## HfRh4Zn2Sn [No. 123]
r2SCAN meta-GGA results
reflection dip wavelength λ_dip: 670 nm
reflectance at the dip: 46 %

## Sr3LuRhO6 [R-3c]
r2SCAN meta-GGA results
2p-projected electron count per O site in the occupied bands: 5.1
normalized first moment of the occupied O 2p projected density of states about the VBM: -3.08 eV